1. gas-phase dissociative ionization e⁻ + RhCp(CO)(PMe3) → Rh(CO)(PMe3)⁺ + Cp + 2 e⁻: r²SCAN-D4//ωB97X-D3(BJ) (remark: not checked against measurements) minimum energy thermochemically required for the reaction at 0 K 9.79 eV